Computed values

[rSCAN] MnPd (space group #123): density of states within about 0.4 eV of the Fermi energy = 0.361 states/eV per atom, maximum local spin moment = 4.021 μB; vs observed: MnPd (CuAuI type, P4/mmm): ordered moment = 4.4 μB (for Mn, 298 K, neutron diffraction)
[DFT (r2SCAN)] Ta2V2Cr7WMo4 (space group #121): density of states within about 0.4 eV of the Fermi energy = 0.593 states/eV per atom
[DFT (LDA)] Pd9CuSn2 (space group P4/mmm): density of states within about 0.4 eV of the Fermi energy = 0.822 states/eV per atom
[mBEEF] FeTl12 (space group Im-3): density of states within about 0.4 eV of the Fermi energy = 0.605 states/eV per atom, spin polarization around the Fermi energy = -23.66 %, maximum local spin moment = 3.124 μB
[rev-vdW-DF2] Ge5Se6 (space group #166): density of states within about 0.4 eV of the Fermi energy = 0.445 states/eV per atom
[DFT (r2SCAN)] ordered SrPbSi0.5Ge0.5 (space group #74): density of states within about 0.4 eV of the Fermi energy = 0.589 states/eV per atom
[DFT-PBEsol] ordered ScPdCuGa0.5Al0.25In0.25 (space group #121): density of states within about 0.4 eV of the Fermi energy = 0.500 states/eV per atom
[BEEF-vdW] Sc6Co3AsP2 (space group C2), at 2.5 GPa: density of states within about 0.4 eV of the Fermi energy = 0.716 states/eV per atom
[DFT-PBEsol] In2GaSb3 (space group #12): density of states within about 0.4 eV of the Fermi energy = 0.381 states/eV per atom
[DFT-PBEsol] CrAl2 (space group #62), ferromagnetic: density of states within about 0.4 eV of the Fermi energy = 0.559 states/eV per atom, spin polarization around the Fermi energy = -8.89 %, maximum local spin moment = 1.535 μB
[DFT-PBEsol] LiMgCu12Al2 (space group Imm2), -1.6% biaxial strain in the (010) plane: density of states within about 0.4 eV of the Fermi energy = 0.266 states/eV per atom, elastic strain energy = 5.955 meV/atom, average of the two in-plane principal stresses (tension taken as positive) = -4.965 GPa
[DFT (r2SCAN)] Ta2NbMo3 (space group I4/mmm), -0.75% biaxial strain in the (001) plane: density of states within about 0.4 eV of the Fermi energy = 0.720 states/eV per atom, elastic strain energy = 2.614 meV/atom, average of the two in-plane principal stresses (tension taken as positive) = -3.341 GPa